Within PBE, NbZr₂TiSi₄ (space group Pmmm, No. 47) is found to have an average DOS within approximately ±0.2 eV of the Fermi level of 0.527 states/eV per atom.
Ni₂Co₂Fe₃Mn (space group Fmmm, No. 69) (biaxial ε∥ = +2%, (001) plane) was studied in r2SCAN, where its average DOS within approximately ±0.2 eV of the Fermi level equals 0.619 states/eV per atom, its spin polarisation in the vicinity of the Fermi level equals -56.91 % and its largest local magnetic moment (spin contribution) equals 3.652 μ_B.